Calculated properties

Q: What does r2SCAN on HSE06 geometries give for interstitial Mn in diamond cubic Si in Fd-3m (charge 0, spin 3/2, about C3v symmetry, nucleus: Si with 4 Si at 2.32 to 2.38 Å and 1 Mn at 2.48 Å, 2.48 Å from the atom with the most spin)?
A: The spin-up minus spin-down electron count in the atom's Voronoi cell is 0.042 electrons.